Computed values

The band of the Ge-S stretch of S bonded to Ge and Mo (one mode per cell) at the reacting site after the step S-H* + MoO2Cl2 → S-MoO2Cl* + HCl on Ge(100)-(2×1), with one SH and one H on each dimer, and every SH on the same side of the row (1.3 nm² cell) was studied in rev-vdW-DF2 (remark: the product may have lower forms), where its harmonic frequency ω equals 306 cm⁻¹.
Within GGA-PBEsol, the band of the bend of OH bonded to Si (mixed with the Si-O stretch of OH bonded to Si; motion of the slab's own bonds; 2 modes per cell) at the reacting site before the step O-H* + SiPh(OMe)3 → O-SiPh(OMe)2* + MeOH on α-cristobalite SiO2(101) with 4.9 single silanols per nm² (1.6 nm² cell) (remark: such values missed their lab check in r2SCAN+rVV10) is found to have a harmonic band position averaged over modes with intensities as weights of 992 cm⁻¹.
Within RPBE at r2SCAN's lattice, a Si–H defect pair (Si_B–H_i) in c-BAs (charge 0, C3v symmetry, local vibrational mode: the highest of 4, mainly a stretch of Si-H) is found to have a harmonic wavenumber for a supercell of 64 lattice sites with single-k-point sampling of 1807 cm⁻¹.
Within r2SCAN+rVV10, the band of the antisymmetric C-H stretch of CH3 bonded to Si (6 modes per cell) at the reacting site after the step O-H* + SiMe3(NMe2) → O-SiMe3* + HNMe2 on Si0.5Ge0.5(100) with OH on the Si atom and H on the Ge atom of every dimer, alternating sides along the row (1.2 nm² supercell) (remark: one random arrangement of the alloy; the product may have lower forms) is found to have a harmonic band position averaged over modes with intensities as weights of 3092 cm⁻¹, a Morse-corrected vibrational frequency of 2964 cm⁻¹ and a vibrational wavenumber in the harmonic approximation with hydrogen exchanged for deuterium of 2287 cm⁻¹.
Within rev-vdW-DF2, the band of the Si-H stretch of SiH bonded to Ge and two Si (one mode per cell) at the reacting site after the step SiH2* → SiH* + H* (bridging neighbouring atoms of two dimers in one row (Ge and Ge)) on otherwise clean Si(001)-(2×1) surface (2.4 nm² supercell) (remark: the product may have lower forms) is found to have a harmonic frequency ω of 2081 cm⁻¹.
Within HSE06 at r2SCAN's lattice, a N–Sr defect pair (NO–SrLa) in hexagonal La2O3 (charge +3, at a 4-fold site of O, C1 but nearly Cs symmetry, local vibrational mode: the 3rd highest of 3, mostly of atoms other than the defect's N) (remark: its lab check passed, but had no case like this) is found to have a harmonic frequency ω of 676 cm⁻¹.
The band of the C-H stretch of CH3 bonded to Ru and Si (the higher in wavenumber of 2 such; 2 modes per cell) at the reacting site after the step SiHMe3 → SiMe3* + H* on bare Ru(0001) (1.0 nm² cell) was studied in rev-vdW-DF2 (remark: such values missed their lab check in r2SCAN+rVV10; the product may have lower forms), where its harmonic band position averaged over modes with intensities as weights equals 2936 cm⁻¹.
Within r²SCAN, a C–C defect pair (CO–CO) in polar orthorhombic HfO2 in #29 (charge +4, at a 4-fold site of O, C1 symmetry, local vibrational mode: the 3rd highest of 4) (remark: its lab check passed, but had no case like this) is found to have a harmonic frequency ω of 951 cm⁻¹ and a harmonic frequency with both ¹²C atoms of the defect replaced by ¹³C of 935 cm⁻¹.
Ag on Cd's site next to P on Te's site in zinc-blende CdTe in F-43m (charge +2, Cs symmetry, local vibrational mode: the 3rd highest of 4) was studied in HSE06 at r2SCAN's lattice (remark: the structure may be metastable in r2SCAN), where its harmonic wavenumber for a supercell of 64 lattice sites with single-k-point sampling equals 263 cm⁻¹.
The band of the C-H stretch of CH3 bonded to N (the lower in wavenumber of 2 such; 3 modes per cell) at the reacting site after the step Hf(NMe2)4 → Hf(NMe2)3* + NMe2* on bare Ir(111) (1.0 nm² cell) was studied in r2SCAN+rVV10 (remark: such values missed their lab check in r2SCAN+rVV10; the product may have lower forms), where its harmonic band position averaged over modes with intensities as weights equals 2882 cm⁻¹, its Morse-corrected vibrational frequency equals 2751 cm⁻¹ and its vibrational wavenumber in the harmonic approximation with hydrogen exchanged for deuterium equals 2079 cm⁻¹.
Within rev-vdW-DF2, the band of the Si-N stretch of NH bonded to C and Si (mixed with the rock of SiH2 bonded to N and O; one mode per cell) at the reacting site before the step O-H* + O-SiH2(NHtBu)* → (O)2SiH2* + tBuNH2 (earlier: SiH2(NHtBu)2 binds at O-H and loses NHtBu as tBuNH2) on amorphous InGaZnO4 with 6.9 OH per nm² (1.2 nm² cell) (remark: such values missed their lab check in r2SCAN+rVV10; one small patch, and a learned potential made the glass) is found to have a harmonic frequency ω of 597 cm⁻¹.
Within RPBE at r2SCAN's lattice, a B–Cu defect pair (BGa–CuGa) in GaAs (charge -2, Cs symmetry, local vibrational mode: the highest of 3) is found to have a harmonic wavenumber for a supercell of 64 lattice sites with single-k-point sampling of 541 cm⁻¹.
The band of the antisymmetric Si-O stretch of O bonded to C and Si (mixed with the skeletal bend at Si bonded to C, N and two O; one mode per cell) at the reacting site after the step N-H* + Si(nPr)(OMe)3 → N-Si(nPr)(OMe)2* + MeOH on β-Si3N4(0001) with NH2 and NH coverages of 6.0 and 6.0 nm⁻² (1.5 nm² supercell) was studied in rev-vdW-DF2 (remark: such values missed their lab check in r2SCAN+rVV10; the product may have lower forms), where its harmonic frequency ω equals 800 cm⁻¹.
A N–vacancy defect pair (NSe–VSe) in ZnSe (charge +1, Cs symmetry, local vibrational mode: the 2nd highest of 4) was studied in RPBE at r2SCAN's lattice (remark: the structure may be metastable in r2SCAN), where its harmonic wavenumber for a supercell of 64 lattice sites with single-k-point sampling equals 548 cm⁻¹.
A C–vacancy defect pair (CO–VO) in ordered Hf0.5Zr0.5O2 in #7 (polar orthorhombic phase, Hf and Zr in alternate (001) planes, charge +3, at a 3-fold site of O, C1 symmetry, local vibrational mode: the only one, mainly a stretch of O-C) was studied in PBEsol at r2SCAN's lattice (remark: its lab check passed, but had no case like this), where its harmonic frequency ω equals 1043 cm⁻¹.
Within r2SCAN+rVV10, a gain peak (mostly the antisymmetric deformation of CH3 bonded to N; the lower in wavenumber of 2 such) in the infrared difference spectrum (after less before, reacting groups only, field normal to the surface, 20 cm-1 line width) of the step Hf(NMe2)4 → Hf(NMe2)3* + NMe2* on bare GaN(10-10) (1.0 nm² cell) (remark: the product may have lower forms) is found to have a harmonic frequency ω of 1466 cm⁻¹.
Within rev-vdW-DF2, the band of the rock of CH2 bonded to C and Ru (mixed with the rock of CH3 bonded to C; twist of CH2 bonded to C and Ru; the lower in wavenumber of 2 such; one mode per cell) at the reacting site after the step Ru(dmbd)(CO)3 → Ru(dmbd)(CO)2* + CO* (dmbd = 2,3-dimethylbutadiene) on clean W(110) surface (1.1 nm² supercell) (remark: such values missed their lab check in r2SCAN+rVV10; the product may have lower forms) is found to have a harmonic frequency ω of 966 cm⁻¹.
The band of the bend of CH bonded to two C and Ru (mixed with the C-C stretch of CH bonded to two C and Ru; the 3rd highest in wavenumber of 5 such; 2 modes per cell) at the reacting site after the step O-H* + RuCp2 → O-Ru(C5H5)* + CpH on hydroxylated α-Al2O3(0001) with a bridging OH density of 15.3 nm⁻² (1.4 nm² supercell) was studied in r2SCAN+rVV10 (remark: such values missed their lab check in r2SCAN+rVV10; the product may have lower forms), where its harmonic band position averaged over modes with intensities as weights equals 997 cm⁻¹ and its vibrational wavenumber in the harmonic approximation with hydrogen exchanged for deuterium equals 770 cm⁻¹.
The band of the bend of CH bonded to two C and Ru (the 6th highest in wavenumber of 6 such; 3 modes per cell) at the reacting site after the step RuCp2 → Ru(C5H5)* + C5H5* on clean Rh(111) surface (1.0 nm² supercell) was studied in r2SCAN+rVV10 (remark: such values missed their lab check in r2SCAN+rVV10; the product may have lower forms), where its harmonic band position averaged over modes with intensities as weights equals 791 cm⁻¹ and its vibrational wavenumber in the harmonic approximation with hydrogen exchanged for deuterium equals 610 cm⁻¹.
A Si–vacancy defect pair (SiC–VC) in 4H-SiC (4H polytype, charge +1, C1 symmetry, local vibrational mode: the highest of 2, in a phonon gap) was studied in RPBE at r2SCAN's lattice (remark: its lab check passed, but had no case like this), where its harmonic frequency ω equals 647 cm⁻¹.